| crystal | symmetry | system | functional | result |
|---|---|---|---|---|
| Pt2Mo-type VNi2 | Immm | -0.8% biaxial strain in the (010) plane | HSE12s | N(E) within ~0.2 eV of EF 0.593 states/eV per atom; average band velocity magnitude at EF 5.179 10⁵ m/s; ΔE vs. the undeformed cell 0.983 meV per atom; average in-plane stress (tensile positive) -1.877 GPa |
| Hf2RuAu | Fm-3m | on the lattice of Hf2RuCu | r2SCAN+D3(BJ)+SOC | N(E) within ~0.2 eV of EF 0.695 states/eV per atom; average band velocity magnitude at EF 5.296 10⁵ m/s |
| Al3 La4 Ni1 | Pmm2 | lattice fixed to that of La4NiGa3 | r2SCAN+rVV10 | N(E) within ~0.2 eV of EF 0.907 states/eV per atom |
| Cd2 Cu1 Ti6 | Fmmm | - | r²SCAN | N(E) within ~0.2 eV of EF 0.738 states/eV per atom |